Calculated properties

compound & symmetry & theory & mean atomic volume [A^3/atom] \\
\hline
ordered Ga0.5In0.5N & No. 6 & PET-OMat-S (machine-learned potential) & 11.7 \\